•Si≡Si3 defect near the HfSiO4/Si(001) interface, 0.6 Å into the Si from interface 1, the upper (001) face of Si against HfSiO4, total charge 0, reaction: Si-H + HF → Si-F + H2 by r²SCAN+rVV10 + transition-state theory with a kT/h prefactor (remark: one path at one site in one model; not checked against measurements) -> log10 kf (kf in s⁻¹, ZPE-corrected) at 125 °C -2.0, log10 kf (kf in s⁻¹, ZPE-corrected) at 400 °C 4.3, log10 kr (s⁻¹, ZPE-corrected, T = 125 °C) -6.9, log10 kr (s⁻¹, ZPE-corrected, T = 400 °C) 1.4
SiO2 on Si(001) (model 3), Si dangling bond (backed by three Si, a centre of the Pb family) near the interface, 0.9 Å into the Si from interface 1, total charge 0, reaction: Si-H + HCl → Si-Cl + H2 by r²SCAN+rVV10 + transition-state theory with a kT/h prefactor (remark: one path at one site in one model; not checked against measurements) -> log10 kf (kf in s⁻¹, ZPE-corrected) at 125 °C 2.8, log10 kf (kf in s⁻¹, ZPE-corrected) at 400 °C 7.1, log10 kr (s⁻¹, ZPE-corrected, T = 125 °C) -8.0, log10 kr (s⁻¹, ZPE-corrected, T = 400 °C) 0.8
Ga dangling bond with two As and one O back-bond near the Al2O3/cation-terminated In0.5Ga0.5As(001) interface, 0.5 Å into the In0.5Ga0.5As from interface 1, the upper cation-terminated (001) face of In0.5Ga0.5As against Al2O3, total charge 0, reaction: Ga-H + H′2 → Ga-H′ + HH′ by r²SCAN + transition-state theory with a kT/h prefactor (remark: one path at one site in one model; not checked against measurements) -> log10 kf (kf in s⁻¹, ZPE-corrected) at 125 °C -4.1, log10 kf (kf in s⁻¹, ZPE-corrected) at 400 °C 3.1, log10 kr (s⁻¹, ZPE-corrected, T = 125 °C) -3.9, log10 kr (s⁻¹, ZPE-corrected, T = 400 °C) 3.2
SiO2 on Si0.5Ge0.5(001) pseudomorphic to Si, Si dangling bond (backed by two Si and one Ge, a model of the Pb1 centre) near the interface, 1.0 Å into the Si0.5Ge0.5 from interface 1, total charge 0, reaction: Si• + HCl → Si-Cl + H by HISS + transition-state theory with a kT/h prefactor (remark: one path at one site in one model; a route with other bond changes is lower; not checked against measurements) -> log10 kf (kf in s⁻¹, ZPE-corrected) at 125 °C -6.9, log10 kf (kf in s⁻¹, ZPE-corrected) at 400 °C 1.4, log10 kr (s⁻¹, ZPE-corrected, T = 125 °C) 6.4, log10 kr (s⁻¹, ZPE-corrected, T = 400 °C) 9.3
near-interface Si dangling bond backed by three O, SiO2 on Si0.75Ge0.25(110) strained to Si, 4.3 Å into the amorphous SiO2 from interface 2, total charge 0, reaction: Si-H + HF → Si-F + H2 by RPBE + transition-state theory with a kT/h prefactor (remark: one path at one site in one model; not checked against measurements) -> log10 kf (kf in s⁻¹, ZPE-corrected) at 125 °C -5.7, log10 kf (kf in s⁻¹, ZPE-corrected) at 400 °C 2.2
an O dangling bond (backed by two Hf) near the interface of amorphous HfO2 on monolayer MoS2, 1.4 Å into the amorphous HfO2 from interface 2, total charge 0, reaction: O-H + H′2 → O-H′ + HH′ by HISS + transition-state theory with a kT/h prefactor (remark: one path at one site in one model; not checked against measurements) -> log10 kf (kf in s⁻¹, ZPE-corrected) at 125 °C -4.1, log10 kf (kf in s⁻¹, ZPE-corrected) at 400 °C 3.1, log10 kr (s⁻¹, ZPE-corrected, T = 125 °C) -4.5, log10 kr (s⁻¹, ZPE-corrected, T = 400 °C) 2.9
near-interface O vacancy in HfO2/SiO2/strained Si0.75Ge0.25(001) (in-plane lattice constant of Si), 0.7 Å into the amorphous SiO2 from interface 1, the upper (001) face of Si0.75Ge0.25 against SiO2, total charge 0, reaction: Si-Si + H2O → Si-OH + H-Si by HISS + transition-state theory with a kT/h prefactor (remark: one path at one site in one model; not checked against measurements) -> log10 kf (kf in s⁻¹, ZPE-corrected) at 125 °C 3.6, log10 kf (kf in s⁻¹, ZPE-corrected) at 400 °C 7.7, log10 kr (s⁻¹, ZPE-corrected, T = 125 °C) -17.5, log10 kr (s⁻¹, ZPE-corrected, T = 400 °C) -4.8
ordinary Si–O bond near the interface between the SiO2 film and the polar surfaces of 4H-SiC (model no. 4), 1.4 Å into the amorphous SiO2 from interface 1, the Si face, (0001), of 4H-SiC against SiO2, total charge 0, reaction: Si-O + H2O → Si-OH + H-O by RPBE + transition-state theory with a kT/h prefactor (remark: one path at one site in one model; not checked against measurements) -> log10 kf (kf in s⁻¹, ZPE-corrected) at 125 °C -5.6, log10 kf (kf in s⁻¹, ZPE-corrected) at 400 °C 2.2, log10 kr (s⁻¹, ZPE-corrected, T = 125 °C) 8.1, log10 kr (s⁻¹, ZPE-corrected, T = 400 °C) 10.3
O vacancy close to the o-Hf0.5Zr0.5O2(100)/a-Al2O3 heterointerface, 2.3 Å into the amorphous Al2O3 from interface 1, total charge 0, reaction: the O vacancy + H2 → 2 H on its cations by HSE06 + transition-state theory with a kT/h prefactor (remark: one path at one site in one model; not checked against measurements) -> log10 kf (kf in s⁻¹, ZPE-corrected) at 125 °C 2.4, log10 kf (kf in s⁻¹, ZPE-corrected) at 400 °C 6.9, log10 kr (s⁻¹, ZPE-corrected, T = 125 °C) -12.6, log10 kr (s⁻¹, ZPE-corrected, T = 400 °C) -1.9
Si dangling bond back-bonded to two Si and one O near the HfO2/Si(001) interface, 0.4 Å into the Si from interface 1, the upper (001) face of Si against HfO2, total charge 0, reaction: Si-F + H2O → Si-OH + HF by HSE06 + transition-state theory with a kT/h prefactor (remark: one path at one site in one model; an end point may not be fully relaxed; more than one step, with one saddle converged; not checked against measurements) -> log10 kf (kf in s⁻¹, ZPE-corrected) at 125 °C 4.5, log10 kf (kf in s⁻¹, ZPE-corrected) at 400 °C 8.2
•Ge≡Ge3 defect near the GeO2/Ge(001) interface, 0.9 Å into the Ge from interface 1, total charge 0, reaction: Ge• + HCl → Ge-Cl + H by LC-ωPBE + transition-state theory with a kT/h prefactor (remark: one path at one site in one model; an end point may not be fully relaxed; may include a change elsewhere in the stack; not checked against measurements) -> log10 kf (kf in s⁻¹, ZPE-corrected) at 125 °C -4.1, log10 kf (kf in s⁻¹, ZPE-corrected) at 400 °C 3.1, log10 kr (s⁻¹, ZPE-corrected, T = 125 °C) 5.5, log10 kr (s⁻¹, ZPE-corrected, T = 400 °C) 8.8
N DB with two Si back bonds and one Ga back bond near the Si3N4/Al0.25Ga0.75N interfaces on the polar faces, 1.4 Å into the amorphous Si3N4 from interface 1, the metal face, (0001), of Al0.25Ga0.75N against Si3N4, total charge 0, reaction: N-H → bare N + H on a nearby anion by r²SCAN + transition-state theory with a kT/h prefactor (remark: one path at one site in one model; a route with other bond changes is lower; not checked against measurements) -> log10 kf (kf in s⁻¹, ZPE-corrected) at 125 °C -1.3, log10 kf (kf in s⁻¹, ZPE-corrected) at 400 °C 4.7, log10 kr (s⁻¹, ZPE-corrected, T = 125 °C) 10.9, log10 kr (s⁻¹, ZPE-corrected, T = 400 °C) 12.0
Si₂Ge≡Ge• centre near the SiO2/relaxed Si0.25Ge0.75(001) interface, 0.9 Å into the Si0.25Ge0.75 from interface 1, total charge 0, reaction: Ge• + H2O → Ge-OH + H by r²SCAN+rVV10 + transition-state theory with a kT/h prefactor (remark: one path at one site in one model; the released atom ends up bonded, not free; not checked against measurements) -> log10 kf (kf in s⁻¹, ZPE-corrected) at 125 °C 3.3, log10 kf (kf in s⁻¹, ZPE-corrected) at 400 °C 7.5